Simulation summary

[DFT-r2SCAN] CuCrTi2S6 (space group Cm): bulk modulus = 54 GPa
[DFT-r2SCAN] Ta14Te7Se19 (space group R3): density = 8.82 g/cm³, energy above competing phases = 24 meV/atom, cohesive energy = 5.15 eV/atom, states at Fermi level = 0.28 per eV per atom
[r2SCAN+rVV10] Li2Si4O9 (space group Ccc2): density = 2.47 g/cm³, energy above competing phases = 10 meV/atom, cohesive energy = 6.12 eV/atom
[DFT-r2SCAN] Mg9Co3Ga4O9 (space group P4/mmm): formation energy = -2.12 eV/atom
[DFT-r2SCAN] ordered Ta0.75Nb0.25Ni3 (space group P4/mmm): bulk modulus = 241 GPa
[r2SCAN+U] Ce7Ni2O16 (space group I4/mmm): bulk modulus = 177 GPa
[DFT-r2SCAN] MgAl2SiC3 (space group Pbca): density = 3.08 g/cm³, cohesive energy = 5.40 eV/atom
[r2SCAN+rVV10] Ni2Mn2Th5N9 (space group Immm): magnetic moment = 0.00 μB/atom